Computed values

* O2 on the monoclinic ZrO2(-111) facet, hydroxylated with 2.3 terminal and 2.3 bridging OH per nm² and carrying 2.3 H2O per nm², intact molecule, surface coverage 0.75 nm^-2: r2SCAN+rVV10 Q_Bader(adsorbate), net -0.01 e, VL shift upon adsorption -0.09 eV, adsorbate spin magnetic moment from Hirshfeld partitioning (absolute value) 1.95 μ_B
* the aqueous cleavage of the Si-N bond of Si(NH2)2(OH)-NHSiH3 (a cluster model of silicon nitride) by HF2⁻, 4 further explicit waters, etchant at 1 mol/L, associative path: ωB97M-V/SMD//B3LYP-D4 (remark: this method missed its lab check; in ωB97M-V/SMD it lies below a neighboring minimum, so is no barrier from that side) TS3 free energy referenced to the free reactants (H transfer, 25 °C) 29.6 kJ mol⁻¹, G(TS4) − G(separated reactants) for Si-N cleavage at 25 °C 8.6 kJ mol⁻¹
* As vacancy with added NH near the interface of Al2O3 on As-terminated In0.5Ga0.5As(001), depth 1.1 Å in the In0.5Ga0.5As, upper As-terminated (001) face against Al2O3, interface 1: HSE (remark: one site in one model; not checked against measurements) free-radical NH binding energy (positive for binding), total charge +1 unchanged 4.87 eV, binding energy relative to the gas-phase NH radical (positive when bound), Fermi energy at the VBM of In0.5Ga0.5As 4.54 eV, binding energy relative to an isolated NH radical (positive if bound), EF at the middle of the In0.5Ga0.5As gap 4.87 eV, binding energy relative to the gas-phase NH radical (positive when bound), Fermi energy at the CBM of In0.5Ga0.5As 4.87 eV
* HZO (space group Pc, no. 7), O_{i}-Si_{Hf} pair, polar orthorhombic phase, Hf and Zr in alternate (001) planes, charge -1, spin 1/2, about C1 symmetry, nucleus: Zr with 8 O at 2.13 to 2.45 Å, 2.29 Å from the atom with the most spin: DD-PBE0 on HSE06 geometries (remark: this charge is never the stable one; the isotropic part lacks core polarization) anisotropic component (A∥ − A_iso)/2 of the ⁹¹Zr hyperfine tensor 0.69 MHz
* Ga vacancy near the interface of amorphous Al2O3 on β-Ga2O3(-201), depth 2.3 Å in β-Ga2O3 (from interface 1): HISS (remark: one site in one model; shallow levels aren't counted; includes a wider rearrangement of the stack) stable charge state q for EF at valence-band maximum of β-Ga2O3 2 e, stable charge with the Fermi level at the CBM of β-Ga2O3 -3 e
* C2H5 adsorbed on Al/Cu-terminated θ-CuAl2 (101) slab: optB88-vdW//rev-vdW-DF2 (remark: the same calculation in rev-vdW-DF2 missed its lab check) formation energy relative to CH4(g) and H2(g) 0.90 eV
* amorphous 3:2:1 indium-gallium-zinc oxide, metal with a share of the trapped electrons at an O vacancy (charge 0): HSE06 ΔSCF on r2SCAN geometries (remark: not checked against measurements; a learned potential made the glass; some sites aren't minima in HSE06; some sites include a lasting rearrangement of the glass) Ga 2p binding energy minus its mean value in the defect-free film (averaged over 19 Ga sites) -0.52 eV, lowest Ga 2p chemical shift from the mean gallium binding energy in the defect-free film (19 sites where the atom is gallium) -0.82 eV, maximum ΔEB(Ga 2p) over 19 Ga-occupied sites, referenced to the mean for Ga in the defect-free film -0.03 eV, intersite spread in the chemical shift of the Ga 2p photoelectron binding energy (1σ, restricted to the 19 sites where that atom is Ga) 0.22 eV
* amorphous 2:3:1 indium-gallium-zinc oxide, O atom (bonded to 2 Ga and 1 Zn; 2.46 Å from the defect) at interstitial H (charge -1; as H on metal; nearest metals Zn at 1.6 Å, Ga at 1.7 Å, Ga at 3.2 Å, Ga at 3.5 Å and Zn at 3.6 Å): LAK on r2SCAN geometries (remark: such values missed their lab check; a learned potential made the glass; usually not the lowest form at this charge) ¹⁷O quadrupole coupling C_Q (eQV_zz/h) 5.68 MHz
* pristine (111) facet of Al, ordered monolayer of the carboxylic acid C5H10O2 (R-COOH → RCOO* + ½ H2, R = butyl): BEEF-vdW on rev-vdW-DF2 geometries (remark: not checked against measurements; a thicker slab binds a little more weakly; a small difference, which magnifies errors) energy change per molecule added on taking the packing density from 3.63 to 4.15 per nm² (negative if energy is released) -2.3 eV, energy change per molecule added on taking the packing density from 4.15 to 4.84 per nm² (negative if energy is released) -1.7 eV
* interstitial oxygen near the 4H-SiC(0001)/Al2O3 interface, 0.4 Å into the amorphous Al2O3 from interface 2, the C face, (000-1), of 4H-SiC against Al2O3, bonded to 1 C + 2 Si at charge +2, bonded to 1 Al + 1 C at charge -2: HISS (remark: one site in one model; includes a wider rearrangement of the stack; involves a charge that breaks a bond of the interface's own; not converged with the cell's size; the same calculation in HSE06 missed its lab check) 0/-2 trap level above the valence band edge of 4H-SiC 1.40 eV
* amorphous In-Ga oxide (In:Ga = 3:1), H atom (of a hydroxyl; nearest O at 0.970 and 2.29 Å; its O has In at 2.21 Å (which has 5 O), In at 2.24 Å (6 O), In at 2.25 Å (6 O)) at an O vacancy holding two H (charge +2; as one H on metal and a hydroxyl; the missing O was bonded to 3 In and 1 Ga; nearest metals In at 2.1 Å, Ga at 2.2 Å, In at 2.2 Å, In at 2.5 Å and In at 3.4 Å): HSE06 on r2SCAN geometries (remark: such values missed their lab check, which had only other elements; a learned potential made the glass) ²H NMR quadrupolar coupling parameter C_Q 0.291 MHz, electric field gradient asymmetry parameter 0.04
* a shorted capacitor of wurtzite AlN (0001) between Ti-ended TiN(111) electrodes, 8 cation planes thick, rock-salt TiN strained to fit the film, abrupt single-domain model, with 2/3 N added for each outermost cation at its top interface, polarized away from the top interface, at the interface that the polarization points toward: r2SCAN+rVV10 (remark: not checked against measurements; an electrode reconstructed; the film reconstructed here) 2D density of Al(film)···Ti(electrode) close contacts 36.0 per nm², shortest contact distance between film Al and electrode Ti atoms 2.86 Å, average Al–Ti contact length (Al in the film, Ti in the electrode) 2.88 Å
* Si0.5Ge0.5(100)(2×1) with two Cl per dimer (one on each atom), etch step (*Ge)GeCl3 + *Si-Cl → *Ge-*Si + GeCl4(g), where the two that stay were already bonded before the step (GeCl4 leaving, with a neighbour's Cl; once the site has reacted with 2 HCl), before its 2.49 Å bond breaks, the reacting Ge has bonded neighbors Cl at 2.15, 2.15, 2.16 Å and Ge at 2.49 Å, simulation cell area 1.22 nm²: transition-state theory on HSE06-D3(BJ)//r2SCAN+rVV10 with a ωB97M-V cluster correction (remark: r2SCAN+rVV10 missed its lab check on barriers; includes the strain of a crowded layer; its electronic state is in doubt; one random arrangement of the alloy; the products lie above the transition state) log10(k/s⁻¹) for barrier crossing at 25 °C -19.9, log10(k/s⁻¹) for barrier crossing at 250 °C -5.3, log10(k/s⁻¹) for barrier crossing at 600 °C 2.5
* homogeneous gas-phase protolytic reaction between Ni(CH2CHCH2)2 and HBr producing Ni(CH2CHCH2)Br and CH3CHCH2: ωB97M-V//ωB97X-D3(BJ) Eckart transmission coefficient for the highest-energy transition state at 100 °C 1.4, Eckart transmission coefficient for the highest-energy transition state at 200 °C 1.2, Eckart transmission coefficient for the highest-energy transition state at 300 °C 1.2, Eckart transmission coefficient for the highest-energy transition state at 400 °C 1.1
* hydroxylated α-Al2O3(0001), with 15.3 bridging OH per nm², band of the C-C stretch of CH3 bonded to C (mixed with the bend of OH bonded to two Al; twist of CH2 bonded to C and Ru; the higher in wavenumber of 2 such; one mode per cell) at the reacting site after the step Ru(dmbd)(CO)3 → Ru(dmbd)(CO)2* + CO (dmbd = 2,3-dimethylbutadiene), 1.4 nm² cell: r2SCAN+rVV10 (remark: not checked against measurements; the product may have lower forms) absolute IR intensity A per cell (E-field perpendicular to the surface) 1.8 km/mol
* zirconium carbide (space group Fm-3m, no. 225), vacancy-mediated migration of antimony, replacing carbon, with a carbon-site vacancy as its partner: PBEsol on r2SCAN geometries (remark: the same calculation in r2SCAN missed its lab check) diffusion activation energy at constant vacancy concentration 3.17 eV
* a-In-Ga-O (cation ratio In:Ga = 1:5), Ga atom (bonded to 5 O; 2.40 Å from the defect) at an O vacancy holding two H (charge +2; as one H on metal and a hydroxyl; the missing O was bonded to 3 Ga; nearest metals Ga at 1.9 Å, Ga at 1.9 Å, Ga at 3.1 Å, Ga at 3.8 Å and Ga at 3.9 Å): HSE06 on r2SCAN geometries (remark: such values missed their lab check; a learned potential made the glass) nuclear quadrupole coupling constant C_Q of ⁷¹Ga -20.6 MHz
* gas-phase abstraction MoH2Cp2 + F → MoHCp2 + HF: transition-state theory with Eckart tunneling on PBE0-D3(BJ)//ωB97X-D3(BJ) (remark: not checked against measurements; in ωB97M-V at 300 °C it's limited by collisions, so only an upper bound; overstated, as the saddle lies below the reactants) log10 k_HPL at 100 °C (k in cm³/molecule/s) -9.3, log10 k_HPL at 200 °C (k in cm³/molecule/s) -9.2, log10 k_HPL at 300 °C (k in cm³/molecule/s) -9.2, log10 k_HPL at 400 °C (k in cm³/molecule/s) -9.1
* wurtzite GaN (space group P63mc), Mn on Ga's site next to interstitial Be, charge +1, spin 5/2, about Cs symmetry, nucleus: Ga with 4 N at 1.91 to 2.00 Å and 1 Be at 2.61 Å, 3.49 Å from the atom with the most spin, mean of 2 alike: PBEsol on HSE06 geometries ⁶⁹Ga quadrupole coupling constant 20.8 MHz, ∫(ρ↑ − ρ↓) dV over the atom's Voronoi cell 0.009 electrons
* complexation reaction [Sc(H2O)7]³⁺ + C6H4O2²⁻ = [Sc(C6H4O2)(H2O)4]⁺ + 3 H2O in water, ligand, in any protonation state: catecholate: ωB97M-V/SMD//B3LYP-D4 with no outer waters (remark: this method missed its lab check; the method's mean absolute error on like measurements is 9.3 log units) log10 of the stability constant at 25 °C 38.7, standard reaction Gibbs energy at 25 °C -221.1 kJ mol⁻¹
* Si-rich hydrogenated amorphous silicon nitride (a-SiN:H, 13 at.% H, Si52N56H16 supercell), one HF molecule, static structure, most stable location in one simulation box, center-to-nearest-atom distance in undisturbed glass: 2.32 Å, shortest contact: H···N 1.67 Å: r2SCAN+rVV10 (remark: the glass is a bond-switching model; for the intact gas, which may also react with the glass) molecular Bader charge -0.10 e, molecular bond distance d_mol 0.983 Å, greatest distance moved by any atom of the glass 0.11 Å, strain energy E_strain of the host glass 0.08 eV
* single interstitial Ni atom in a-Ta2O5, defect charge +3, energetically preferred site of each cell, arithmetic mean over cells: r²SCAN (remark: a learned potential made the glass) QTAIM charge of Ni 1.47 e, spin moment of the whole cell (N↑ − N↓) 1 μ_B
* V_O carrying 2 extra H atoms near the Si4O5N2/Si(001) heterointerface, depth in Si = 0.6 Å, relative to interface 2: r²SCAN (remark: one site in one model; shallow levels aren't counted; a nearby site is lower; a lower state of another sort isn't counted) thermodynamically stable charge state across the entire band gap of Si 0.00 e
* clean NiSi(010) (Pnma setting, b the shortest axis), S atom (bonded to 2 O, and to Ni of the surface) of intact adsorbed SO2, surface coverage 0.89 nm⁻²: PBEsol ΔSCF on r2SCAN+rVV10 geometries (remark: its lab check passed, but had no case like this; the thin slab distorts; the surface is metastable, as it has a lower form) S 2p3/2 core-level binding energy (CLBE, Fermi-level reference, aligned to one measured peak) 164.71 eV